| compound | symmetry | case | functional | remark | result | experiment |
|---|---|---|---|---|---|---|
| Cu₂S (copper(I) sulfide) | Pn-3m, No. 224 | - | r2SCAN | - | directionally averaged hole effective mass (harmonic mean) 0.564 m_0; G_H 1.80 GPa; Hill-averaged Young's modulus 5.35 GPa; elastic stiffness constant C11 73.80 GPa; elastic stiffness constant C12 70.29 GPa | Cu2S (γ): hole mass = 1.7 m_e (300 K) |
| Al4As3Sb | Cm | +4.5% biaxial strain in the (010) plane, other dimensions held | PBEsol | - | directionally averaged hole effective mass (harmonic mean) 0.147 m_0; strain-induced change in total energy 44.69 meV atom⁻¹; half-trace of the in-plane stress tensor (compression negative) 5.971 GPa | - |
| SnZnO₂ | C2/m, No. 12 | - | LDA | doubtful | directionally averaged hole effective mass (harmonic mean) 1.610 m_0 | - |
| Na2AgBi3S6 | C2/m | +0.5% biaxial strain in the (001) plane | PBE | - | directionally averaged hole effective mass (harmonic mean) 0.512 m_0; strain-induced change in total energy 0.312 meV atom⁻¹; half-trace of the in-plane stress tensor (compression negative) 0.411 GPa | - |
| SbTaO₄ | Cmmm, No. 65 | - | MS2 | - | directionally averaged hole effective mass (harmonic mean) 1.175 m_0 | - |
| CsTlCl₂ | P-3m1, No. 164 | - | PBEsol | - | directionally averaged hole effective mass (harmonic mean) 1.897 m_0; G_H 6.79 GPa; Hill-averaged Young's modulus 18.08 GPa; elastic stiffness constant C11 22.69 GPa; elastic stiffness constant C12 14.59 GPa | - |
| LiLaSn₂O₆ | P4/mmm, No. 123 | - | PBE | doubtful | directionally averaged hole effective mass (harmonic mean) 2.192 m_0 | - |
| Rb₄GaVF₁₂ | P-3m1, No. 164 | ε = +3% along [0001], all other strain components zero | r2SCAN+D3(BJ) | doubtful | directionally averaged hole effective mass (harmonic mean) 6.459 m_0 | - |